Calculated properties

[PBE] BN, isolated sheet: lowest q = 0 optical phonon frequency ν_opt (minus sign if imaginary) = 802.0 cm⁻¹
[MACE-MPA-0 (machine-learned potential)] LiNaO₆Ta₂ (space group R32, No. 155): polycrystalline shear modulus in the Voigt-Reuss-Hill approximation = 85.79 GPa, isotropic Young's modulus in the Voigt–Reuss–Hill (VRH) scheme = 213.8 GPa, c11 = 264.4 GPa, c12 = 55.97 GPa, c13 = 92.30 GPa, c33 = 256.1 GPa